Simulation summary

DFT-PBEsol predicts that the (11-20) surface of GdAl2Si2 (P-3m1) (4.2 Å film) has an average DOS within approximately ±0.2 eV of the Fermi level of 0.511 states/eV per atom, a degree of spin polarisation around E_F of -16.97 % and a maximum atom-resolved spin moment of 6.961 μ_B. DFT-PBEsol predicts that neutral V_Hf (site 1 of 2) in a sheet of PtHf3S8 (36-atom simulation cell) has a conduction band minimum below the vacuum level of 4.9 eV.